Calculated properties

regular As-As bond near the Al2O3/As-terminated In0.5Ga0.5As(001) interface, 1.2 Å into the In0.5Ga0.5As from interface 1, the upper As-terminated (001) face of In0.5Ga0.5As against Al2O3, total charge 0, reaction: among the atoms of As-As + H2O, a step that breaks As-Al and O-H and forms As-H | r2SCAN+rVV10 (remark: one path at one site in one model; not checked against measurements) | reaction energy ΔEr (EFS − EIS): -0.56 eV
Si(001)/Si4O5N2 interface, Si dangling bond (backed by three Si, a centre of the Pb family) near the interface, 0.9 Å into the Si from interface 1, total charge 0, reaction: Si• + HF → Si-F + H | r2SCAN (remark: one path at one site in one model; the released atom ends up bonded, not free; not checked against measurements) | reaction energy ΔEr (EFS − EIS): -0.65 eV
an O vacancy near the interface of monoclinic HfO2(001) on amorphous SiO2, 5.9 Å into the monoclinic HfO2 from interface 1, total charge 0, reaction: among the atoms of the O vacancy + H2, a step that breaks Hf-H, Hf-H and Hf-H and forms Hf-H and Hf-H | HSE06 (remark: one path at one site in one model; not checked against measurements) | reaction energy ΔEr (EFS − EIS): 0.11 eV
missing O atom near the interface of amorphous HfO2 with amorphous In2O3, 1.0 Å into the amorphous HfO2 from interface 1, total charge +2, reaction: among the atoms of H in the O vacancy + H on a nearby anion, a step that breaks In-H, Hf-H and O-H and forms In-H, Hf-H and O-H | r2SCAN (remark: one path at one site in one model; not checked against measurements) | reaction energy ΔEr (EFS − EIS): 0.00 eV
N dangling bond (backed by two Si) near the interface of Si3N4 on the polar faces of GaN, 5.5 Å into the amorphous Si3N4 from interface 1, the Ga face, (0001), of GaN against Si3N4, total charge 0, reaction: N• + H2 → N-H + H | LC-ωPBE (remark: one path at one site in one model; an end point may not be fully relaxed; the path dips below its end; not checked against measurements) | reaction energy ΔEr (EFS − EIS): -1.15 eV
As dangling bond with two Ga and one Al back bonds near the interface between Al2O3 and As-terminated GaAs(001), 1.0 Å into the GaAs from interface 2, the lower As-terminated (001) face of GaAs against Al2O3, total charge 0, reaction: among the atoms of As• + HF, a step that breaks As-H and Al-F and forms As-H and Al-F | RPBE (remark: one path at one site in one model; an end point may not be fully relaxed; not checked against measurements) | reaction energy ΔEr (EFS − EIS): 1.02 eV
missing O atom near the interface of amorphous SiO2 with amorphous InGaZnO4, 0.8 Å into the amorphous InGaZnO4 from interface 1, total charge 0, reaction: among the atoms of the O vacancy + H2, a step that breaks Ga-H, In-O, In-O, In-Si and O-H and forms Ga-H, In-O, In-O and Si-H | RPBE (remark: one path at one site in one model; not checked against measurements) | reaction energy ΔEr (EFS − EIS): -0.11 eV
three-coordinated Si dangling-bond site (all three neighbours Si) near the interface of HfO2/SiO2 on a Si(001) substrate, 0.6 Å into the Si from interface 4, the lower (001) face of Si against SiO2, total charge 0, reaction: Si• + H2 → Si-H + H | HISS (remark: one path at one site in one model; the released atom ends up bonded, not free; an end point may not be fully relaxed; the path dips below its end; the same calculation in HSE06 missed its lab check) | reaction energy ΔEr (EFS − EIS): 0.40 eV
missing O atom near the interface of amorphous HfO2 with amorphous In3GaZn2O8, 0.0 Å into the amorphous HfO2 from interface 2, total charge +1, reaction: H in the O vacancy → the vacancy + H on a nearby anion | HSE06 (remark: one path at one site in one model; the reactants have a lower arrangement; the products have a lower arrangement; not checked against measurements) | reaction energy ΔEr (EFS − EIS): 1.13 eV
Si dangling bond backed by two Si and one Ge near the interface of the HfO2/SiO2 stack on Si0.75Ge0.25(001) strained to Si, 0.4 Å into the Si0.75Ge0.25 from interface 1, the upper (001) face of Si0.75Ge0.25 against SiO2, total charge 0, reaction: among the atoms of Si• + HF, a step that breaks Ge-Si, Hf-F and O-H and forms Si-F and Si-H | r2SCAN (remark: one path at one site in one model; not checked against measurements) | reaction energy ΔEr (EFS − EIS): 0.80 eV
N dangling bond bonded to two Si, close to the interface of Si3N4 on (001) Si, 0.0 Å into the Si from interface 2, total charge +1, reaction: among the atoms of N-H + H in a bond of the channel, a step that breaks Si-H and Si-H and forms Si-Si and N-H | r2SCAN (remark: one path at one site in one model; the reactants have a lower arrangement; the same calculation in HSE06 missed its lab check) | reaction energy ΔEr (EFS − EIS): -1.65 eV
Si dangling bond backed by three C near the nitrided SiO2/4H-SiC interface on the polar faces, 0.7 Å into the 4H-SiC from interface 1, the Si face, (0001), of 4H-SiC against nitrided SiO2, total charge 0, reaction: Si• + H2 → Si-H + H | r2SCAN+rVV10 (remark: one path at one site in one model; the end was held apart, and is no minimum; the same calculation in HSE06 missed its lab check) | reaction energy ΔEr (EFS − EIS): 0.59 eV